First-principles data

r²SCAN run on In2TiO5 (Pnma) (remark: without LO-TO splitting) finished: maximum zone-center phonon frequency (no LO-TO splitting) = 812 1/cm
HSE run on Ag2GaAlTe4 (I-4) finished: calculated direct gap E_g^dir = 1.61 eV, density = 5.54 g/cm3, E_hull (compound itself excluded from the hull) = 1 meV atom⁻¹
r2SCAN with independent particles and HSE06's gap run on inverse trirutile Mn2TeO6 (P42/mnm), gap: HSE06, wavelength: 365, thickness: 500 finished: variation of the optical absorption onset with polarisation = 0.00 eV, optical absorption coefficient α at 365 nm = 74.30 per μm, photovoltaic efficiency limit for an absorber thickness of 500 nm = 15.0 %, IPA optical dielectric constant = 7.18
r²SCAN run on Ti3CN2 (C2/m) finished: V/N = 9.7 Å3/atom
the Boltzmann equation for a metal (r2SCAN, scaled by Ziman's formula, with PBEsol's spin-orbit correction) run on Y4Mg3Sn (Im-3m), spin-orbit: if heavy finished: Ziman resistivity ρ_e-ph at T = 77 K = 5.32 micro-ohm cm
r²SCAN run on MnPd2 (Pnma) finished: highest magnetic moment on any atom = 4.16 Bohr magnetons, spontaneous magnetization = 0.00 T, absolute value of the spin polarization at E_F = 0.00 %, energy of the lowest non-ferromagnetic order relative to the ferromagnetic state = -87 meV per magnetic atom [experiment: ordered moment 4 μB (orthorhombic, powder, for Mn, sample with 32 at% Mn, neutron diffraction)]
r²SCAN run on ScRu2B3 (Cmcm) finished: bulk modulus B = 258 GPa
r²SCAN run on VRh4Pt4 (I4/mmm) finished: bulk modulus B = 274 GPa